First-principles data

Formula & Symmetry & Case & Theory & Result \\
\hline
NiSi & Pmmn & +3.38% shear, axes [001] and [010] & WC & DOS within ~0.2 eV of EF 0.281 states/eV per atom; average electron speed at the Fermi level 5.755 10⁵ m/s \\
IrO3 & P6322 & - & PBEsol & DOS within ~0.2 eV of EF 0.634 states/eV per atom \\
NbRh & P4/mmm & (100) plane strained biaxially by +1.6% & HSE06 & DOS within ~0.2 eV of EF 0.707 states/eV per atom; average electron speed at the Fermi level 7.065 10⁵ m/s; strain energy Es 12.55 meV atom⁻¹; mean in-plane stress σ∥ (positive = tensile) 7.698 GPa \\
VMoSb4 & Cm & - & r2SCAN & DOS within ~0.2 eV of EF 0.475 states/eV per atom \\